First-principles data

Crystal & Symmetry & System & Method & Remark & Result \\
\hline
L10 VIr(101) surface & - & 17.4 Å thick film & DFT-r2SCAN & - & surface energy 2.23 J/m2 \\
trigonal Pb2SnSeTe2(11-20) surface & P3m1, #156 & 8.9 Å thick film & DFT-HSE06 & - & surface energy 0.20 J/m2 \\
Fe4PtPd2Ni3 & P4mm & (110) surface, 3.7 Å film & DFT-PBEsol & - & density of electronic states g(E) within roughly 0.2 eV on either side of the Fermi level 1.091 states/eV per atom; spin polarization near the Fermi level -53.69 %; largest single-site spin moment (m_max) 3.074 Bohr magnetons \\
orthorhombic AgCu2PS4 & Pmn2_1, #31 & nickel at the silver position (Ni_Ag), 1 in every 4 substituted & vdW-DF-C09 & - & net spin magnetisation per cell 1 Bohr magnetons; largest single-site spin moment (m_max) 0.667 Bohr magnetons \\
tetragonal RhAu2Zn3 & P4/mmm, #123 & - & DFT-PBEsol & - & density of electronic states g(E) within roughly 0.4 eV on either side of the Fermi level 0.270 states/eV per atom; G_Hill 42.49 GPa; Young's modulus (Voigt–Reuss–Hill average) 116.9 GPa; elastic stiffness c11 194.2 GPa; elastic stiffness c12 139.6 GPa; elastic stiffness c13 142.0 GPa \\
kagome-staircase Ni3V2O8 & - & ruthenium at the vanadium position (Ru_V), 1 in every 4 substituted & TM & doubtful: it includes the strain energy of another functional's geometry & ΔE_sub 6.17 eV \\
CuInS2 & R3m & P substituting for S (next to 1 Cu and 3 In), 1 in 14 & DFT-r2SCAN & - & theoretical HOMO-LUMO gap 0.000 eV \\
CsCl-type NiMn & - & - & r2SCAN-L & - & density of electronic states g(E) within roughly 0.4 eV on either side of the Fermi level 0.633 states/eV per atom; spin polarization near the Fermi level -48.84 %; largest single-site spin moment (m_max) 3.711 Bohr magnetons \\